Calculated properties

According to DFT-r2SCAN, orthorhombic ScB3N4 [Imm2, #44] (in the unit cell of AlB3N4) has a N(E) within ~0.2 eV of EF of 0.141 states/eV per atom.
At the DFT-PBE level, InGaAsSb [Pmm2] (at 2 GPa) shows a N(E) within ~0.2 eV of EF of 0.392 states/eV per atom.
At the DFT (LDA) level, Zn3P2 [Pn-3m] shows a N(E) within ~0.2 eV of EF of 0.145 states/eV per atom.
According to RPBE, orthorhombic platinum monosilicide [Pnma, #62] has a N(E) within ~0.2 eV of EF of 0.232 states/eV per atom.
According to DFT-PBEsol, orthorhombic ordered MnGa0.75Al0.25 [Pmmm, #47] has a N(E) within ~0.2 eV of EF of 0.479 states/eV per atom, a near-EF spin polarization of -28.04 % and a highest spin moment of any atom of 2.383 μ_B.
According to DFT-r2SCAN, rhombohedral Li2GeMoSe6 [R-3, #148] has a N(E) within ~0.2 eV of EF of 0.429 states/eV per atom.
According to DFT-PBE, cubic Cs2HgInBr6 [Fm-3m, #225] (at 1.5 GPa) has a N(E) within ~0.2 eV of EF of 0.099 states/eV per atom.
At the SCAN level, cubic VPtSi [F-43m, #216] shows a N(E) within ~0.2 eV of EF of 0.542 states/eV per atom, a Fermi-surface average of vF of 2.290 10⁵ m/s, a near-EF spin polarization of 100 % and a highest spin moment of any atom of 1.028 μ_B.